When a thin (110)-oriented layer of RhCu4Al5 (about 9 Å thick ({310} on the underlying cubic axes), with Ag for the outermost Cu) is calculated with PBEsol, the work function is 4.22 eV.
When a 2D form of LaTe2S (space group Cmcm, No. 63) (1 layer) is calculated with r2SCAN+D3(BJ) (remark: doubtful), the work function is 4.90 eV.
We ran r2SCAN+D3(BJ)-ATM on TiV2Si6 (001) (space group C222, No. 21) (6.4 Å film) and found that its work function is 4.10 eV.
We ran r2SCAN on Zr3MoC2N2 (010) (space group Cm, No. 8) (8.0 Å film) and found that its work function is 3.02 eV.
We ran r2SCAN on Hf2NbVN4 (010) (space group Cm, No. 8) (7.8 Å film) and found that its work function is 3.55 eV.
We ran r2SCAN on the (100) surface of La2AgSn2 (space group P4/mbm) (15.2 Å film) and found that its work function is 2.77 eV.
We ran r2SCAN+SOC on Sc3Ga (10-10) (space group P6_3/mmc, No. 194) (10.7 Å film) and found that its work function is 3.24 eV.
We ran BEEF-vdW on Ni4AgAl5 (110) (space group P4/mmm, No. 123) (4.1 Å film) and found that its work function is 4.86 eV.
We ran SCAN+rVV10 on ZrIn2Al (100) (space group I4/mmm, No. 139) (6.2 Å film) and found that its work function is 4.34 eV.
When a thin (10-10)-oriented layer of Ca2RhZn3 (about 9 Å thick (on the ordered crystal's own axes), with Ba for the outermost Ca) is calculated with optB88-vdW, the work function is 2.10 eV.
We ran PBEsol on Hf2InN (11-20) (space group R3m, No. 160) (9.6 Å film) and found that its work function is 3.48 eV.
When Y4CuIn (010) (space group P2_1/m, No. 11) (10.4 Å film) is calculated with r2SCAN, the work function is 2.59 eV.
We ran PBEsol on Fe5Pt2Pd2Ni (110) (space group P4mm, No. 99) (5.6 Å film) and found that its work function is 4.90 eV.
We ran LDA on Hf4BiAsP2 (11-20) (space group P-6m2, No. 187) (9.3 Å film) and found that its work function is 4.08 eV.
We ran WC on Zr4GeC2S (11-20) (space group P-6m2, No. 187) (8.4 Å film) and found that its work function is 2.83 eV.
When IrCo2Ag (11-20) (space group R-3m, No. 166) (6.6 Å film) is calculated with r2SCAN, the work function is 4.35 eV.
When Zr5In3 (110) (space group Fmmm, No. 69) (5.1 Å film) is calculated with r2SCAN, the work function is 4.15 eV.
We ran PBEsol on Cr2MnZnF8 (100) (space group C2/m, No. 12) (10.2 Å film) (remark: not the ground state) and found that its work function is 3.44 eV.
We ran SG4 on Ta2W3 (10-11) (space group R-3m, No. 166) (15.0 Å film) and found that its work function is 3.51 eV.
When IrCu3 (100) (space group P4/nmm, No. 129) (8.0 Å film) is calculated with PBEsol, the work function is 4.79 eV.
We ran HISS on Ru2CoAl2 (001) (space group I4/mmm, No. 139) (21.1 Å film) and found that its work function is 3.30 eV.
We ran TASK on the (100) surface of AgAl (space group P4/nmm) (7.1 Å film) and found that its work function is 3.67 eV.
We ran HSE06 on a thin (0001)-oriented layer of RhPd (about 9 Å thick ({0001} on the underlying hexagonal axes)) and found that its work function is 5.16 eV.
We ran AM05 on La4YGa5 (110) (space group P4/mmm, No. 123) (7.8 Å film) and found that its work function is 2.83 eV.